* orthorhombic intermetallic Rh2CdHg3 [Cmmm], uniaxial strain ε = +3% along [010]: PET-OMat-S (machine-learned potential) (remark: without LO-TO splitting) highest optical phonon frequency at Γ 153 cm^-1
* 2H-NiBaO3, uniaxial strain ∥ [0001]: -3%, transverse dimensions constant: r²SCAN (remark: without LO-TO splitting) highest optical phonon frequency at Γ 681 cm^-1